Within ωB97M-V//r²SCAN+rVV10, the reaction O-Hf(NMe2)3* + H2O → O-Hf(NMe2)2(OH)* + HNMe2 (co-reactant's ligand exchange; following O-H* + Hf(NMe2)4 → O-Hf(NMe2)3* + HNMe2; the grafted Hf is bonded to two O and one OH of the surface) on hydroxylated monoclinic-phase HfO<sub>2</sub> (001), bridging OH site density 7.6 per nm² (1.06 nm² supercell) (remark: r2SCAN+rVV10 missed its lab check on barriers) is found to have an activation barrier (from an intermediate) of 0.20 eV, a transition-state energy (relative to the separated reactants) of -0.93 eV, a reverse barrier (from an intermediate) of 0.46 eV and an overall barrier (largest rise from any state to a later one, desorption included) of 1.08 eV. Within RPBE//rev-vdW-DF2, Mo(OH)Cl2 adsorbed on Mo/N-terminated β-Mo2N(001) (remark: the same calculation in rev-vdW-DF2 missed its lab check; some starts fell apart, so it may be short-lived) is found to have a formation energy (against Mo(s), HCl(g), H2O(g) and H2(g)) of -2.48 eV. adsorbed CH<sub>2</sub>CHC(C)O on Ru(10-15) was studied in r²SCAN+rVV10//rev-vdW-DF2 (remark: the same calculation in rev-vdW-DF2 missed its lab check), where its formation energy (against CH4(g), H2O(g) and H2(g)) equals 3.15 eV. an isolated pair of neutral Rb and Re atoms (lowest electronic state found, spin-unrestricted) was studied in scalar-relativistic LDA (remark: unlike r2SCAN's), where its net number of unpaired spins (1.6 Å apart) equals 2 and its net number of unpaired spins (1.8 Å apart) equals 2. Within scalar-relativistic MP2, a neutral N atom interacting with a neutral Ca atom in vacuum (head-on approach along the lowest potential curve found, at the stated c.m. energy) (remark: not checked against measurements; the basis may hold a barely bound electron too tightly) is found to have a distance of closest approach (at 300 eV) of 0.545 Å. gaseous GeCl3(StBu) (name: (tert-butanethiolato)trichlorogermane) was studied in PBE0-D3(BJ)//ωB97X-D3(BJ) (remark: not checked against measurements), where its vertical ionization energy equals 9.34 eV, its adiabatic ionization energy equals 8.94 eV, its vertical electron affinity equals 0.41 eV, its adiabatic electron affinity equals 1.60 eV and its anion vertical detachment energy equals 3.16 eV. Within DFT (r2SCAN), an N dangling bond (backed by three Ga) with added H near the interface of Al2SiO5 on GaN(0001) (1.2 Å deep in GaN, interface 2, N-face (000-1) GaN/Al<sub>2</sub>SiO<sub>5</sub>) (remark: one site in one model; a lower structure may be missing; not checked against measurements) is found to have a passivation reaction energy (negative if exothermic) exchanging atoms with H2 molecules (Fermi level at mid-gap of GaN) of -2.13 eV. Within HSE06 + Boltzmann transport with a constant mean free path, Sc<sub>3</sub>Cu<sub>4</sub>Ge<sub>4</sub> (Immm) (r2SCAN-relaxed structure, a < b < c) (remark: the same calculation in r2SCAN missed its lab check; so anisotropic that a polycrystal's value can lie far from the mean) is found to have an apparent carrier density from the size of the mean Hall coefficient at 295 K of 0.817 ×10²² cm⁻³ and a Hall mobility at 295 K per nm of mean free path of 2.55 cm²/(V s). Within DFT (r2SCAN), the Σ19 (331)[1-10] symmetric tilt grain boundary in rock-salt ZrN (remark: not checked against measurements) is found to have a work of separation to the crystal's plain, relaxed faces of 3.09 J/m² and a work of cleaving the perfect crystal on the boundary's planes of 5.28 J/m². Within HSE06 (partly with r²SCAN force constants) + T-matrix and Boltzmann transport, La on Zn's site in wurtzite ZnO (P63mc) (charge +1, no free-carrier scattering, 1e20 defects/cm³) (remark: the same calculation in r2SCAN missed its lab check on dopants that give free carriers; the defect's scattering is probably a little low) is found to have a mean phonon-defect scattering rate (1.5 THz) of 78 ns⁻¹, a mean phonon-defect scattering rate (2 THz) of 170 ns⁻¹, a mean phonon-defect scattering rate (3 THz) of 54 ns⁻¹ and a mean phonon-defect scattering rate (4 THz) of 48 ns⁻¹. the gas-phase reaction Sr(acac)2 + H2O → Sr(OH)(acac) + Hacac (acac: acetylacetonato) was studied in ωB97M(2)//PBE0-D3(BJ) (remark: not checked against measurements), where its reaction enthalpy at 298 K equals 125.0 kJ/mol. Within transition-state theory on rev-vdW-DF2//r²SCAN+rVV10, bis(ethylcyclopentadienyl)ruthenium adsorbed on a full inhibitor layer of butanal (bound by butanal → C4H8O*; 0.9 per nm²) on amorphous Si<sub>3</sub>N<sub>4</sub> with 4.3×10¹⁴ cm⁻² NH<sub>2</sub> and 4.3×10¹⁴ cm⁻² NH (surface cell area 1.16 nm²) (remark: not checked against measurements; one patch of a glass that a learned potential made; the slab has a lower form; with estimated vibrations) is found to have a Arrhenius activation energy of molecular desorption (250 °C) of 0.84 eV, a log10 of the rate constant of molecular desorption in s⁻¹ (150 °C) of 8.2, a log10 of the rate constant of molecular desorption in s⁻¹ (250 °C) of 10.1 and a log10 of the rate constant of molecular desorption in s⁻¹ (350 °C) of 11.4. Within r²SCAN+rVV10, chlorotrimethylsilane on the bare AlN(10-10) surface (molecular adsorbate, areal density 1.08 nm⁻²) (remark: at best metastable, as a reacted form is lower in r2SCAN+rVV10) is found to have a deformation energy of the surface of 0.10 eV, a deformation energy of the adsorbate of 0.10 eV, an interaction energy of the deformed adsorbate and surface of -1.24 eV and a nonlocal dispersion term of the adsorption energy of -0.35 eV. The reaction O-[C3H9Si]* + MoO2Cl2 → O-MoO2Cl* + [C3H9Si]Cl at a full inhibitor layer of (diethylamino)trimethylsilane (bound by SiMe3(NEt2) + H* → SiC3H9* + C4H11N; 2.8 per nm²), less one molecule per cell, on amorphous SiO2 with 4.1 OH per nm² (1.45 nm² cell) was studied in optB88-vdW//r²SCAN+rVV10 (remark: not checked against measurements; one patch of a glass that a learned potential made; the slab has a lower form), where its transition-state energy (relative to the separated reactants) equals 0.89 eV, its activation barrier (from the adsorbed state) equals 1.51 eV, its reaction energy (from the separated reactants to the adsorbed products) equals -0.43 eV and its reaction energy (from the separated reactants to the separated products) equals 0.43 eV. The reaction O-H* + MoO2Cl2 → O-MoO2Cl* + HCl at a full inhibitor layer of butyltrihydroxysilane (bound by Si(nBu)(OH)3 + OH* → SiC4H11O3* + H2O; 3.6 per nm²), less one molecule per cell, on OH-terminated amorphous Al<sub>2</sub>O<sub>3</sub> (7.2 OH nm⁻²) (at a gas pressure of 10 Pa, in a 1.11 nm² simulation cell) was studied in transition-state theory on optB88-vdW//r²SCAN+rVV10 (remark: not checked against measurements; an unconfirmed saddle; one patch of a glass that a learned potential made; the separated products may be too high; the slab has a lower form; with estimated vibrations), where its log10 of the net rate per site in s⁻¹, ignoring competing reactions (250 °C) equals 4.2, its log10 of the net rate per site in s⁻¹, ignoring competing reactions (400 °C) equals 4.1 and its log10 of the net rate per site in s⁻¹, ignoring competing reactions (550 °C) equals 3.8. L10 PtZn was studied in LAK (remark: not checked against measurements), where its Fermi surface area summed over both spins equals 28.7 Å⁻², its mean Fermi velocity equals 12.9 ×10⁵ m/s and its density of states at the Fermi level equals 0.206 states/(eV atom). Within hybrid DFT (HSE06), an Al-on-Si substitution in sinoite (Si<sub>2</sub>N<sub>2</sub>O) (charge +1, spin 1, about C1 symmetry, nucleus: O with 2 Si at 1.60 to 1.64 Å, 2.65 Å from the atom with the most spin, mean of 2 alike) is found to have a principal ¹⁷O hyperfine value (smallest in size) of -2.83 MHz, a principal ¹⁷O hyperfine value (middle in size) of -2.96 MHz, a principal ¹⁷O hyperfine value (largest in size) of -10.7 MHz and a core-polarization part of the isotropic ¹⁷O hyperfine coupling of 2.00 MHz. A C atom (in C5MoO5; bonded to O and Mo, and to Pt of the surface; one of 3 alike) of the adsorbed product of the step Mo(CO)6 → Mo(CO)5* + CO* on clean (111) surface of platinum (coverage 0.94 × 10¹⁴ cm⁻²) was studied in RPBE ΔSCF on r²SCAN+rVV10 geometries (remark: not checked against measurements; the program warned about the relaxation's electronic state; the product may have lower forms), where its core-level C 1s binding-energy shift (relative to C bonded to O and Mo in gaseous hexacarbonylmolybdenum, after adding the adsorbate-free surface's work function) equals -2.19 eV. Within DFT (r2SCAN), O interstitial in 1:4:1 (In:Ga:Zn) amorphous In-Ga-Zn oxide (where at net charge 0 the defect is a peroxide dumbbell, its two O ends bound to Ga at 1.95/2.09 Å and 1.92/1.96 Å respectively) (remark: a learned potential made the glass; not checked against measurements, and a related check on crystals missed; a single hole may be bound too weakly; one site in one model) is found to have an effective correlation energy U of -0.05 eV. Within CCSD(T)//ωB97X-D3(BJ), gaseous WCl3 (name: tungsten trichloride) (remark: not checked against measurements; a ground state's spin is unsure) is found to have an adiabatic ionization energy of 8.25 eV. Within r²SCAN-D4//ωB97X-D3(BJ), the vapor-phase conversion of Al(CH<sub>3</sub>)<sub>3</sub> to Al((CH<sub>3</sub>)<sub>3</sub>CNH)(CH<sub>3</sub>)<sub>2</sub> by protonolysis with (CH<sub>3</sub>)<sub>3</sub>CNH<sub>2</sub> (byproduct CH<sub>4</sub>) is found to have a reaction enthalpy at 298 K of -101.1 kJ/mol. the rutile phase of TiO<sub>2</sub> ((110) film at 25% of the full misfit strain on IrO<sub>2</sub>, space group P42/mnm, ideal rutile axes with a ≤ b, single domain, T = 0 K, constant strain) was studied in DFT (LDA) (remark: the same calculation in r2SCAN+rVV10 missed its lab check; functionals disagree on whether it's polar; undoped rutile TiO2 comes out much too soft), where its permittivity between fields of ±1 MV/cm (normal to the film) equals 201, its polarization induced by 1 MV/cm (normal to the film) equals 17.68 μC/cm² and its energy density stored at 1 MV/cm (normal to the film) equals 7.46 J/cm³. one Pb atom on free-standing monolayer 1H-WSe2 with one Se vacancy in the upper face (at the transition state for passing through) was studied in r²SCAN+rVV10, where its height above the sheet's mid-plane equals -1.63 Å, its Bader charge of Pb equals 0.46 e, its Hirshfeld moment of Pb equals 0.18 μB, its net spin moment equals 2 μB, its shortest Pb-Se distance equals 2.48 Å and its shortest Pb-W distance equals 2.69 Å. A Pt-on-Ti substitution in anatase TiO<sub>2</sub> (I4<sub>1</sub>/amd) was studied in hybrid DFT (HSE06) (remark: not converged with the cell's size; spin-orbit coupling matters here, and is left out; less sure for a partly filled d or f shell; a charge may not be stable; the carriers may be the host's own; the host's gap is unsure), where its transition level above valence band (+4/+3) equals 0.57 eV and its transition level below conduction band (+4/+3) equals 3.11 eV.